compound & case & theory & remark & E$_{segr}$ vs the solute in its ground-state site in bulk Rh (<0 = bound) [eV] \\
\hline
intergranular diffusion of Ru along the Σ5 (210)[001] symmetrical tilt boundary in fcc Rh & - & DFT-r2SCAN & this method missed its lab check; not relaxed in its magnetic state & -0.06 \\
aluminum diffusion along the coincidence-site-lattice interface between rhodium (111) and nitrogen-terminated TiN(111) & matched at 16:13 surface cells, rotated by 13.9°, TiN strained by -0.4% and -0.4% & DFT-PBEsol & the same calculation in r2SCAN missed its lab check; an idealized interface & -0.20 \\